Computed values

O-vacancy–2H complex near the interface of an Al2O3 overlayer on GaN(0001), 2.7 Å into amorphous Al2O3 from interface 1 (Ga face, (0001), of GaN) by r2SCAN (remark: one site in one model; includes a wider rearrangement of the stack; a lower structure may be missing; not checked against measurements) -> binding energy (positive if bound) relative to 2 separate atoms of interstitial H 5.1 Å into the amorphous Al2O3 (Fermi level at mid-gap of GaN) -3.09 eV, binding energy (positive if bound) relative to 2 separate atoms of interstitial H 5.1 Å into the amorphous Al2O3 (Fermi level at the CBM of GaN) 0.64 eV